Crystal, Space group, System, Method, Remark, Electron work function [eV]
Heusler HfPd2Sn, Fm-3m, "(110) surface, 9.2 Å film", r2SCAN+SOC, -, 4.29
LaIrNi2, R3m, "(11-20) surface, 4.2 Å film", rMS-RPBEl, -, 3.86
TiIrZnGa, F-43m, "(110) surface, 10.8 Å film", HISS+SOC, -, 4.55
HfTi₂Si₂(1 0 0) slab, P4/mbm, 3.4 Å thick layer, r2SCAN+SOC, -, 4.01
NbNi₃(0 0 1) slab, Pmmn, 4.5 Å thick layer, DFT (r2SCAN), -, 4.20
Y2Pt3Cu, P63/mmc, "(10-10) surface, 4.7 Å film", HISS, -, 3.56
Fe₅Sb₄(1 1 0) slab, I4/m, 13.1 Å thick layer, DFT (PBEsol), -, 4.52
Au₂Sb(112̄0) slab, P6₃/mmc, 8.3 Å thick layer, rev-vdW-DF2, -, 4.93
ScAgZnAl(1 1 0) slab, F4̄3m, 6.8 Å thick layer, DFT (r2SCAN), -, 4.19
CaTi₂Ir₂(1 0 0) slab, I4/mmm, 8.4 Å thick layer, DFT (r2SCAN), -, 3.52
Sc₅PSe₄(1 0 0) slab, I4/m, 8.5 Å thick layer, DFT (r2SCAN), -, 2.89
PdNi₂Zn₃(1 1 0) slab, P4/mmm, 3.9 Å thick layer, DFT (r2SCAN), -, 4.54
YRhPdZn, F-43m, "(110) surface, 11.4 Å film", DFT (r2SCAN), -, 3.61
ZrMnPt₂(1 0 0) slab, I4/mmm, 8.0 Å thick layer, DFT (r2SCAN), -, 4.14
CaMnNiP2, I-4m2, "(100) surface, 5.7 Å film", hybrid DFT (HSE06), doubtful, 4.02
Mg₂YAs₂, -, "(112̄0) thin film, film thickness ~11 Å, plane indexed on the ordered lattice", hybrid DFT (HSE06), -, 3.28
SrRh2Sn2, I4/mmm, "(100) surface, 6.6 Å film", DFT (r2SCAN), -, 3.80
VNiSi, Pnma, "(100) surface, 14.8 Å film", rev-vdW-DF2, -, 4.98
LaGeI, P3̄m1, "two-dimensional structure, 2-layer stack", HSE06+D3(BJ), doubtful, 4.18
TaSnSSe3, -, "Bi substituting for Se (next to 1 Sn and 2 Ta) in a sheet, 16.7% Bi", MS2, doubtful, 4.98
TaMoS₂Se₂, Pmc2₁, "two-dimensional structure, 2-layer stack", SG4, doubtful, 5.62
V3W5, P4/mmm, "(110) surface, 8.7 Å film", r2SCAN+SOC, -, 4.85
CaNiGe(1 0 0) slab, P4/nmm, 6.2 Å thick layer, DFT-LDA, -, 3.40
RuPt₂Ni₂Al₅(1 1 0) slab, P4mm, 8.5 Å thick layer, DFT-LDA, -, 5.03